Task: estimate the r²SCAN result for the (11-26)[1-100] STGB in hcp Re.
Answer: shortest Re–Re interatomic distance 2.54 Å